First-principles data

Gd$_4$Al$_2$O$_9$ (space group P2$_1$/c) was studied in hybrid DFT (HSE06), where its theoretical smallest direct gap equals 5.76 eV. Within DFT (r2SCAN), the (101) surface of La5BiTi6Sb6O36 (space group C2) (remark: may be polar) is found to have a surface energy per unit area of 1.28 J/m2.